| crystal | space group | system | method | remark | result |
|---|---|---|---|---|---|
| intermetallic Hf<sub>2</sub>V<sub>3</sub>Co | R-3m, No. 166 | - | MACE-MPA-0 (machine-learned potential) | - | lowest optical phonon at the zone centre (negative if imaginary) 60.95 cm⁻¹ |
| francium copper chloride Fr<sub>2</sub>CuCl<sub>5</sub> | P4/mmm, No. 123 | - | r2SCAN | - | lowest optical phonon at the zone centre (negative if imaginary) 38.70 cm⁻¹ |
| zirconium ruthenium bromide ZrRuBr<sub>6</sub> | P31m, No. 157 | - | rVV10 | - | lowest optical phonon at the zone centre (negative if imaginary) 47.89 cm⁻¹ |
| SrSnO3 | Cmcm | - | HISS | - | lowest optical phonon at the zone centre (negative if imaginary) 96.84 cm⁻¹ |
| intermetallic Au<sub>3</sub>Cu<sub>5</sub> | Cmmm, No. 65 | +2.4% isotropic strain within the (001) plane | PBEsol | - | lowest optical phonon at the zone centre (negative if imaginary) 68.87 cm⁻¹ |
| Al4PAs3 | P3m1 | - | BEEF-vdW | - | lowest optical phonon at the zone centre (negative if imaginary) 61.26 cm⁻¹ |
| Cd<sub>4</sub>SSe<sub>2</sub>Te | R3m, No. 160 | biaxially strained by +2% in the (10-10) plane, cell otherwise fixed | r2SCAN | - | lowest optical phonon at the zone centre (negative if imaginary) 26.56 cm⁻¹ |
| AuGaTe2 | I-42d | +3.6% uniaxial strain along [110] | PBEsol | - | lowest optical phonon at the zone centre (negative if imaginary) 21.22 cm⁻¹ |
| BaCdPH | P63mc | - | PET-OMat-S+D3(BJ) (machine-learned potential) | - | lowest optical phonon at the zone centre (negative if imaginary) 59.99 cm⁻¹ |
| Au2AgPdIn2 | C2 | - | PBEsol | doubtful: the cells may differ in a second way, such as a distortion that only some of them made, so their differences needn't come from the stated change | lowest optical phonon at the zone centre (negative if imaginary) 50.43 cm⁻¹ |
| HfCoNiSi2 | I-4m2 | - | PBEsol | - | lowest optical phonon at the zone centre (negative if imaginary) 142.2 cm⁻¹ |
| Al<sub>3</sub>AsSb<sub>2</sub> | Imm2, No. 44 | - | r2SCAN | - | lowest optical phonon at the zone centre (negative if imaginary) 71.93 cm⁻¹; mean lattice thermal conductivity at 300 K 43.95 W/(m K); mean lattice thermal conductivity at 300 K with a single isotope of each element 45.36 W/(m K) |